Computed values

Q: What does r²SCAN give for Zr2Mn3Ge (space group No. 12)?
A: The electron occupation of the 4p subshell per germanium atom is 3.3 and the occupied Ge 4p band center relative to the Fermi level is -3.62 eV.

Q: What does r²SCAN give for VW4Cr (space group No. 123)?
A: The electron occupation of the 3d subshell per vanadium atom is 3.9, the occupied V 3d band center relative to the Fermi level is -1.90 eV, the electron occupation of the 5d subshell per tungsten atom is 4.9, the occupied W 5d band center relative to the Fermi level is -2.85 eV, the electron occupation of the 3d subshell per chromium atom is 5.2 and the occupied Cr 3d band center relative to the Fermi level is -2.25 eV.

Q: What does r²SCAN give for YRuSi3 (space group I4mm)?
A: The unscreened plasma energy of the conduction electrons is 4.42 eV, the minimum unscreened plasma energy over polarizations is 4.00 eV, the lowest plasmon energy is 18.05 eV, the negative of the ratio of the real to the imaginary part of the permittivity at 633 nm is 0.01, the solar energy absorption of an opaque layer is 43 % and the luminous transmittance of a 10 nm thick film is 20 %.

Task: estimate the r²SCAN result for Ti2Cu4Zn (space group No. 71).
Answer: N(E_F) 0.56 per eV per atom

Q: What does r²SCAN give for Y3Co (space group Pnma) (remark: With all its spins parallel, the crystal lies 19 meV per spin above this order in r2SCAN, which is far less than in the model. So its spins don't follow the model, and none of these values can be relied on)?
A: The site-averaged Co spin moment m_s in atom-centred spheres is 0.99 μB.

Q: What does r²SCAN+rVV10 give for Cs2AcNpSe4 (space group P2/m)?
A: The magnitude of the Np spin magnetic moment with spin-orbit coupling is 3.64 μB and the total spin moment M_spin with spin–orbit coupling (SOC) is 3.88 μB per formula unit.

Task: estimate the r²SCAN result for Zr6PdSn2 (space group No. 189).
Answer: bulk elastic modulus 117 GPa

Task: estimate the r²SCAN with spin–orbit coupling result for Li3At2Cl (space group No. 44).
Answer: r2SCAN E_g w/ SOC 3.09 eV